Computed values

## unpassivated CoO(100) surface, reaction Co* + 2 HCl(g) + 2 NH3(g) → Co vacancy holding 2 H + CoCl2(NH3)2(g) at a top Co atom (originally bonded to 5 O), 1.42 nm² cell
rev-vdW-DF2//r2SCAN+rVV10 results
remark: not checked against measurements; a structure isn't fully relaxed; another spin state is close in energy; its electronic state is in doubt
overall reaction energy per atom removed: -2.59 eV

## Ge(111), with one H on each top Ge atom, etch step (*Ge)SiH2(OH) → *GeH + SiH(OH)(g) (SiH(OH) leaving), 1.25 nm² cell
r2SCAN+rVV10 results
remark: this method missed its lab check on barriers; the products lie above the transition state; the saddle covers only part of the step
activation barrier: 2.07 eV
overall barrier (largest rise from any state to a later one, desorption included): 2.55 eV

## Si–N bond-breaking reaction of Si(NH2)3-N(SiH3)2 (a cluster representing silicon nitride) with HF and H3PO4 in water, 3 further explicit waters, etchant at 1 mol/L, its parts already together, associative path
r2SCAN-D4/SMD//B3LYP-D4 results
remark: this method missed its lab check
Gibbs energy of the fourth transition state relative to the separated reactants (Si-F breaks, 25 °C): -46.3 kJ/mol
Gibbs energy of the fourth intermediate relative to the separated reactants (adduct, 25 °C): -53.4 kJ/mol
Gibbs energy of the fifth intermediate relative to the separated reactants (adduct, 25 °C): -73.6 kJ/mol
Gibbs energy of the sixth intermediate relative to the separated reactants (adduct, 25 °C): -112.7 kJ/mol
Gibbs energy of the seventh transition state relative to the separated reactants (Si-O breaks, 25 °C): -47.6 kJ/mol
Gibbs energy of the seventh intermediate relative to the separated reactants (adduct, 25 °C): -71.9 kJ/mol

## OOH adsorbed on Ru(0001) precovered with 1.9 (EtCp) per nm², 1.59 nm² cell
r2SCAN+rVV10//rev-vdW-DF2 results
remark: the same calculation in rev-vdW-DF2 missed its lab check on clean surfaces; an adsorbed state may be short-lived; a bond is so stretched that an adsorbate may be little more than its pieces; includes a transfer of charge that depends on the cell, and is probably overstated; the clean surface's cell may differ in width
change in adsorption energy from the clean surface (positive if weaker): -0.08 eV

## sinoite (Si2N2O), diffusion of interstitial S, path: the lowest for long-range travel along one line, charge -2
r2SCAN results
remark: not checked against measurements
migration barrier: 0.98 eV
migration volume (positive if pressure raises the barrier): 0.6 Å³
slope of the migration barrier with tensile biaxial strain in the (001) plane: -37 meV/%
slope of the migration barrier with tensile strain under uniaxial stress along [100]: -5 meV/%

## S absorbed interstitially just beneath the CoSi2(110) surface with Co/Si termination, 1.2 S atoms/nm², most stable site up to 2.15 Å deep
rev-vdW-DF2 results
remark: this method missed its lab check on pure metals; metastable, as a structure with a displaced host atom lies over 1 eV lower
absorption energy (S taken from gaseous H2S minus H2, negative if exothermic): 2.82 eV
energy relative to S on the surface: 4.17 eV

## F-terminated α-Al2O3(0001) (10.2 F/nm²), ligand transfer F* + GeCl4 → Cl* + GeFCl3, which hands Cl to a top Al atom (originally bonded to 2 O and 2 F), 1.37 nm² cell
rev-vdW-DF2//r2SCAN+rVV10 results
remark: r2SCAN+rVV10 missed its lab check on barriers; the starting site has a lower form
activation barrier (from the adsorbed state): 0.40 eV
transition-state energy (relative to the separated reactants): 0.10 eV
reverse barrier (from the adsorbed products): 0.29 eV

## surface reaction RhO(CH2CHCH2)_ads → RhO_ads + CH2CHCH2_ads over Rh(100)
harmonic transition-state theory on rev-vdW-DF2 results
remark: this method missed its lab check on barriers
log10 of the forward rate constant in s⁻¹ (200 °C): 10.0
log10 of the forward rate constant in s⁻¹ (300 °C): 10.5
log10 of the forward rate constant in s⁻¹ (400 °C): 11.0
log10 of the backward rate constant in s⁻¹ (300 °C, per site at unit coverages): 10.1

## α-cristobalite SiO2(101) surface with 4.9 single silanol groups per nm², band of the torsion of OH bonded to Ge (mixed with the torsion of OH bonded to Si; the lower in wavenumber of 2 such; one mode per cell) at the reacting site after the step Ge-O-H* + Hf(NMe2)4 → Ge-O-Hf(NMe2)3* + HNMe2 (earlier: GeCl4 binds at O-H and loses Cl as HCl, then H2O replaces the grafted group's Cl with OH, releasing HCl (three times)), 1.6 nm² cell
PBEsol results
remark: not checked against measurements; the product may have lower forms; less sure, as it couples to atoms that were held
infrared intensity (per cell, field normal to the surface): 4.4 km/mol

## wurtzite AlN, Tc replacing Al, net spin 2 μB at charge +2 and 1 μB at charge +1
HSE06 results
mass-weighted displacement ΔQ between the charge states (+2/+1): 1.57 amu^½ Å
largest displacement of an atom between the charge states (+2/+1): 0.13 Å

## a shorted capacitor of wurtzite Al0.67Sc0.33N (0001) between Mo(110) electrodes, 8 cation planes thick, ordered alloy with zigzag chains of the rarer cation, bcc Mo strained to fit the film, abrupt single-domain model, with Ta in place of the metal of the electrode's first plane at its top interface, polarized toward the top interface
RPBE on r2SCAN+rVV10 geometries results
remark: not checked against measurements
out-of-plane electric field in the film (negative if it opposes the polarization): 2.2 MV/cm

## underdense amorphous InGaZnO4 of density 5.53 g/cm³, Ga atom (neighbours O at 1.84, 1.84, 1.84 and 1.85 Å; nearest metal Zn at 2.98 Å; 3.2 Å from the defect) at interstitial H (charge +1; as a hydroxyl; nearest metals In at 2.7 Å, In at 2.8 Å, In at 3.0 Å, Ga at 3.2 Å and Ga at 3.3 Å)
LAK ΔSCF on r2SCAN geometries results
remark: not checked against measurements; a learned potential made the glass; includes a lasting rearrangement of the glass; without the cell's charged background, about 0.2 eV higher per unit of positive charge
core-level Ga 2p binding-energy shift (relative to its element's mean in the defect-free film): 0.07 eV